First-principles data

We ran MACE-MPA-0 (machine-learned potential) on Lu3NiGa5 (P-62m) (-0.5% uniaxial strain along [0001]) and found that its total energy per atom referenced to zero strain is 0.159 meV/atom and its σ (uniaxial, tension positive) is -0.557 GPa.

When orthorhombic lead selenide (PbSe) (Cmcm) (uniaxial strain ε = +2.4% along [100]) is calculated with rev-vdW-DF2, the total energy per atom referenced to zero strain is 2.466 meV/atom and the σ (uniaxial, tension positive) is 1.167 GPa.

When cubic strontium titanate (Pm-3m) (uniaxial strain ε = +2% along [110]) is calculated with PET-MAD-S 1.6 (machine-learned potential), the total energy per atom referenced to zero strain is 4.050 meV/atom and the σ (uniaxial, tension positive) is 5.399 GPa.

We ran PBEsol on tetragonal lanthanum copper oxyselenide (LaCuOSe) (P4/nmm) (+3% biaxial (001) strain at constant perpendicular cell length) and found that its total energy per atom referenced to zero strain is 19.87 meV/atom and its mean in-plane stress (negative in compression) is 5.815 GPa.

When monoclinic NbVO5 (Cm) (+2.4% biaxial (010) strain at constant perpendicular cell length) is calculated with PBEsol, the total energy per atom referenced to zero strain is 10.70 meV/atom.

When orthorhombic RuAsP (Pmn21) (uniaxial strain ε = -0.75% along [001]) is calculated with PET-MAD-S 1.6+D3(BJ) (machine-learned potential), the total energy per atom referenced to zero strain is 0.944 meV/atom and the σ (uniaxial, tension positive) is -2.681 GPa.

We ran rigid-ion Morse (force field) on orthorhombic Ba2SrTi3O9 (Pmm2) (+3% [100]/[001] shear strain) (remark: doubtful) and found that its total energy per atom referenced to zero strain is 4.593 meV/atom and its shear stress component is 3.903 GPa.

We ran SevenNet-0+D3(BJ) (machine-learned potential) on triclinic Li3AlAs2Mo2O14 (P-1) (uniaxial strain ε = -1.2% along [001]) and found that its total energy per atom referenced to zero strain is 0.522 meV/atom and its σ (uniaxial, tension positive) is -1.235 GPa.

When cubic barium zirconate ((110) in-plane biaxial strain of +1.2%) is calculated with PBE, the total energy per atom referenced to zero strain is 3.809 meV/atom and the mean in-plane stress (negative in compression) is 3.410 GPa.

We ran PET-MAD-S 1.6 (machine-learned potential) on orthorhombic K2Au3 (Immm) (+3.6% biaxial (001) strain at constant perpendicular cell length) and found that its total energy per atom referenced to zero strain is 26.40 meV/atom and its mean in-plane stress (negative in compression) is 3.907 GPa.

We ran PET-OMat-S (machine-learned potential) on tetragonal ZnGa6SiN8 (P-42m) (+1.2% [110]/[001] shear strain) and found that its total energy per atom referenced to zero strain is 0.751 meV/atom and its shear stress component is 1.726 GPa.

We ran PET-MAD-S 1.6 (machine-learned potential) on rhombohedral InGaNAs (R3m) ((0001) in-plane biaxial strain of +2.4%) and found that its total energy per atom referenced to zero strain is 6.058 meV/atom and its mean in-plane stress (negative in compression) is 2.204 GPa.

We ran PET-OMat-S+D3(BJ) (machine-learned potential) on rhombohedral BiSb3Te6 (R3m) ((0001) in-plane biaxial strain of +1.5%) and found that its total energy per atom referenced to zero strain is 1.727 meV/atom and its mean in-plane stress (negative in compression) is 0.570 GPa.

We ran PET-OMAD-S+D3(BJ) (machine-learned potential) on rhombohedral Al2InGaO6 (R3) (uniaxial strain ∥ [11-20]: +1.6%, transverse dimensions constant) and found that its total energy per atom referenced to zero strain is 2.941 meV/atom and its σ (uniaxial, tension positive) is 6.098 GPa.

We ran PBEsol on Pd2GeSi (Pmc21) (+1% uniaxial strain along [001]) and found that its total energy per atom referenced to zero strain is 0.760 meV/atom and its σ (uniaxial, tension positive) is 1.177 GPa.

We ran PET-OMat-S (machine-learned potential) on trigonal ScGaAl2N4 (P3m1) ((0001) in-plane biaxial strain of -1%) and found that its total energy per atom referenced to zero strain is 2.573 meV/atom and its mean in-plane stress (negative in compression) is -3.530 GPa.

We ran PET-OMAD-S (machine-learned potential) on orthorhombic W5MoN6 (Pmm2) (+0.75% [010]/[001] shear strain) and found that its total energy per atom referenced to zero strain is 0.237 meV/atom and its shear stress component is 0.780 GPa.

We ran EAM (force field) on orthorhombic cobalt aluminide (CoAl) (Pmm2) (uniaxial strain ε = -1.5% along [001]) (remark: doubtful: it relaxed to a cell whose proportions differ from the given one's by over 8%) and found that its total energy per atom referenced to zero strain is 0.951 meV/atom and its σ (uniaxial, tension positive) is -1.723 GPa.

When orthorhombic HfSi2O6 (C222) (+1.2% [100]/[001] shear strain) is calculated with PBE, the total energy per atom referenced to zero strain is 0.116 meV/atom and the shear stress component is 0.204 GPa.

We ran PBE+D3(BJ) on Sb2Te3 (R-3m) (-4.5% biaxial strain in the (0001) plane, other dimensions held) and found that its total energy per atom referenced to zero strain is 42.87 meV/atom and its mean in-plane stress (negative in compression) is -4.825 GPa.

When CdSnO3 (R32) (-3% biaxial strain in the (0001) plane) is calculated with MACE-MPA-0 (machine-learned potential), the total energy per atom referenced to zero strain is 20.72 meV/atom and the mean in-plane stress (negative in compression) is -8.365 GPa.

We ran PET-OMat-S (machine-learned potential) on orthorhombic HZO (HfZrO4) (Cmmm) (uniaxial strain ε = +1.6% along [001]) and found that its total energy per atom referenced to zero strain is 3.639 meV/atom and its σ (uniaxial, tension positive) is 5.536 GPa.

When monoclinic In2Ga3N5 (C2) (uniaxial strain ∥ [010]: -3%, transverse dimensions constant) is calculated with PET-MAD-S 1.6+D3(BJ) (machine-learned potential), the total energy per atom referenced to zero strain is 8.447 meV/atom and the σ (uniaxial, tension positive) is -7.148 GPa.

We ran PET-OMat-S+D3(BJ) (machine-learned potential) on hexagonal ZrSiC2 (P63mc) (+3% biaxial (0001) strain at constant perpendicular cell length) and found that its total energy per atom referenced to zero strain is 25.14 meV/atom and its mean in-plane stress (negative in compression) is 9.525 GPa.